Simulation summary

PBE0-D3(BJ) on r2SCAN+rVV10 geometries run on amorphous Si28B6P4O75 (BPSG, 3 B : 2 P : 14 Si), reaction B-O + HBr → B-Br + H-O of one molecule with one B-O bond, for cleavage of one typical 1.38 Å bond between the B under attack (bound to 3 O) and the departing O (bound to 1 B and 1 P, bond angle 142°) (remark: the glass is a bond-switching model; a higher saddle may lie on the way) finished: calculated gap of the cell at Γ (at the transition state) = 6.70 eV
r2SCAN+rVV10 run on amorphous InGaZnO4, reaction Zn-O + H2 → Zn-H + H-O of one molecule with one Zn-O bond, at one 1.99 Å bond picked for a low product, with the attacked Zn bonded to 4 O, and the leaving O to 1 Ga, 1 Zn and 1 In at angles of 100° and 116° to the bond (remark: a learned potential made the glass; reducing the cations instead may be far more favourable) finished: calculated gap of the cell at Γ (at the transition state) = 1.58 eV, calculated gap of the cell at Γ (in the product) = 1.65 eV